Computed values

- NiAs-type aluminum phosphide, at 8 GPa: HSE12s (remark: without LO-TO splitting) highest Γ-point phonon frequency 497 cm⁻¹
- hexagonal GaHPRb (P63mc, #186): DFT-PBEsol (remark: without LO-TO splitting) highest Γ-point phonon frequency 1665 cm⁻¹
- monoclinic Cl4CsK2Tl (P2/m, #10): MACE-MPA-0 (machine-learned potential) (remark: without LO-TO splitting) highest Γ-point phonon frequency 146 cm⁻¹
- orthorhombic AuBi3Cu2Mg6 (Immm, #71): DFT-HSE06 (remark: without LO-TO splitting) highest Γ-point phonon frequency 248 cm⁻¹